First-principles data

Within GGA-PBEsol, a neutral indium antisite on the aluminum site (In_Al) (site 2 of 3) in ordered In0.5Al1.5O3 [Cm, No. 8] (supercell of 30 atoms) is found to have a theoretical widest gap near the Fermi level of 2.813 eV and a theoretical gap between filled and empty levels of 2.813 eV.